- adsorbed CH₂CHCH₂ on the (0001) surface of cobalt, surface cell area 0.85 nm²: rev-vdW-DF2 work function at a coverage of 1.2 per nm² 4.36 eV, Bader net charge per adsorbed species (mean) at 1.2/nm² -0.52 e, work function at a coverage of 2.4 per nm² 3.80 eV, Bader net charge per adsorbed species (mean) at 2.4/nm² -0.58 e, work function at a coverage of 3.5 per nm² 3.44 eV, Bader net charge per adsorbed species (mean) at 3.5/nm² -0.62 e
- adlayer of tmeda on Ni/Si-terminated NiSi(111), 1.54 nm² cell, tmeda: tetramethylethylenediamine: rev-vdW-DF2 work function at a coverage of 0.6 per nm² 3.37 eV, Bader net charge per adsorbed species (mean) at 0.6/nm² -0.01 e, work function at a coverage of 1.3 per nm² 2.56 eV, Bader net charge per adsorbed species (mean) at 1.3/nm² -0.04 e, work function at a coverage of 1.9 per nm² 2.54 eV, Bader net charge per adsorbed species (mean) at 1.9/nm² -0.06 e
- pseudomorphic Pt film on Rh(110), 3 ML coverage: r2SCAN+rVV10 (remark: the slab's magnetism may be an artefact) work function Φ 5.54 eV, shortest interfacial bond length to substrate Rh 2.71 Å, net Bader charge per atom of the first layer -0.12 e, absolute value of the Hirshfeld-projected spin moment per atom, top layer 0.02 μ_B, surface d-band center vs. EF, top layer -2.27 eV
- an adlayer of SiH3 on Pt(111), 1.29 nm² cell: rev-vdW-DF2 work function at a coverage of 0.8 per nm² 5.83 eV, Bader net charge per adsorbed species (mean) at 0.8/nm² 0.56 e, work function at a coverage of 1.6 per nm² 5.75 eV, Bader net charge per adsorbed species (mean) at 1.6/nm² 0.56 e, work function at a coverage of 2.3 per nm² 5.68 eV, Bader net charge per adsorbed species (mean) at 2.3/nm² 0.56 e
- coherently strained Hf film on bare TaC(100), 1-monolayer film: r2SCAN+rVV10 work function Φ 4.07 eV, shortest interfacial bond length to substrate C 2.19 Å, net Bader charge per atom of the first layer 0.52 e, absolute value of the Hirshfeld-projected spin moment per atom, top layer 0.74 μ_B, surface d-band center vs. EF, top layer 1.67 eV
- pseudomorphic Al film on Os(0001), 1-monolayer film: r2SCAN+rVV10 work function Φ 4.47 eV, shortest interfacial bond length to substrate Os 2.67 Å, net Bader charge per atom of the first layer 1.09 e, absolute value of the Hirshfeld-projected spin moment per atom, top layer 0.00 μ_B
- pseudomorphic Ni on fcc Co(100), 1 monolayer: r2SCAN+rVV10 work function Φ 4.66 eV, shortest interfacial bond length to substrate Co 2.41 Å, net Bader charge per atom of the first layer -0.09 e, absolute value of the Hirshfeld-projected spin moment per atom, top layer 0.83 μ_B, surface d-band center vs. EF, top layer -1.82 eV
- Au [Fm-3m], free-standing 1.31 nm diameter [111] nanowire, 55 atoms per repeat: r²SCAN (remark: this method missed its lab check on elements' work functions) work function 5.08 eV